{"compound": "gaseous Si(NEtMe)(OMe)2", "system": "name: (ethylmethylamido)dimethoxosilicon", "method": "ωB97M-V//ωB97X-D3(BJ)", "Si 3p character of the excess-electron orbital in the relaxed anion [%]": 42, "Si 3s character of the excess-electron orbital in the relaxed anion [%]": 27, "O 2p character of the excess-electron orbital in the relaxed anion [%]": 17, "C 2p character of the excess-electron orbital in the relaxed anion [%]": 4, "excess-electron orbital RMS radius (optimised anion) [Å]": 1.8}
{"compound": "bare Mo(110)", "system": "surface Mo atom (bonded to 10 Mo, and to 2 F of the adsorbate; level with the adsorbate-free surface's top heavy atom; one of 2 alike) beside the adsorbed product of the step WF4* → WF3* + F* (earlier: WF6 dissociates at its bond to F, then the fragment gives F to the face), coverage 0.89 per nm²", "method": "RPBE ΔSCF on r2SCAN+rVV10 geometries", "remark": "its lab check passed, but had no case like this; the product may have lower forms", "Mo 3d5/2 BE (vs. E_F, one-point calibration to experiment) [eV]": 227.97, "E_B(Mo 3d5/2) − E_B(substrate Mo 3d5/2) [eV]": 0.07}
{"compound": "aqueous conversion of [MoO3(C2H3O2)2(H2O)]²⁻ (distorted octahedral, singlet, ligand bound by 2 carboxyl O) to [MoO3(C2H3O2)2]²⁻ (octahedral, singlet, ligand bound by 3 carboxyl O)", "system": "balanced by liquid water; ligand, in any protonation state: acetate", "method": "r2SCAN-D4/SMD//B3LYP-D4 with no outer waters", "remark": "not checked against measurements", "change in standard Gibbs free energy at 25 °C [kJ/mol]": -1.1}
{"compound": "layer of atomic O on the Al/Rh-terminated RhAl(110) surface", "system": "10.6 O atoms/nm²", "method": "rev-vdW-DF2", "remark": "this method missed its lab check on pure metals; the layer reconstructs the surface, and other reconstructions may be lower", "mean adsorption energy per O atom (O taken from gaseous H2O minus H2, negative if exothermic) [eV]": -0.55}
{"compound": "reaction cyclo[CH(SiI2)CHCHCHCH]* → (Cp)* + SiI2* on Co/Si-terminated CoSi(100)", "method": "harmonic transition-state theory on rev-vdW-DF2", "remark": "this method missed its lab check on barriers; a bond is so stretched that an adsorbate may be little more than its pieces; the barrier may be far too high, as the path may not begin at the reactant's lowest pose", "200 °C forward rate constant, log10(k/s⁻¹)": 2.9, "300 °C forward rate constant, log10(k/s⁻¹)": 4.8, "400 °C forward rate constant, log10(k/s⁻¹)": 6.1}
{"compound": "the reaction TiCpCl3* + AlH3* → TiCpCl2* + AlH3Cl* on Al-terminated γ-TiAl(110)", "method": "harmonic transition-state theory on r2SCAN+rVV10//rev-vdW-DF2", "remark": "the same calculation in rev-vdW-DF2 missed its lab check on barriers; the energy of spin polarization is rev-vdW-DF2's; the path may rise further; only an estimate, as no saddle converged; the slab's lower magnetic state isn't used; further bonds break past the saddle", "log10 of the site-normalized forward rate constant in s⁻¹ at unit coverages, 200 °C": 8.5, "log10 of the site-normalized forward rate constant in s⁻¹ at unit coverages, 300 °C": 9.2, "log10 of the site-normalized forward rate constant in s⁻¹ at unit coverages, 400 °C": 9.6}
{"compound": "amorphous phase of In-Ga-Zn-O with 3:2:1 cation stoichiometry", "system": "O atom (neighbours Ga at 1.89 Å (which has 3 O), Zn at 1.93 Å (4 O), In at 2.11 Å (5 O); 3.18 Å from the defect) at an O vacancy (charge 0; the missing O was bonded to 2 In, 1 Ga and 1 Zn; nearest metals Zn at 1.7 Å, Ga at 1.7 Å, In at 2.6 Å, In at 3.0 Å and In at 3.7 Å)", "method": "LAK ΔSCF on r2SCAN geometries", "remark": "not checked against measurements; a learned potential made the glass", "ΔBE(O 1s) relative to the O mean in the defect-free film [eV]": -0.61}
{"compound": "amorphous phase of In-Ga-Zn-O with 2:1:1 cation stoichiometry", "system": "Zn atom (bonded to 4 O; 3.34 Å from the defect) at an O vacancy (charge +2; the missing O was bonded to 1 In and 2 Ga; nearest metals In at 2.0 Å, Ga at 2.6 Å, Ga at 2.7 Å, Zn at 3.1 Å and Zn at 3.3 Å)", "method": "HSE06 on r2SCAN geometries", "remark": "such values missed their lab check; a learned potential made the glass", "⁶⁷Zn quadrupolar coupling constant C_Q [MHz]": -35.3}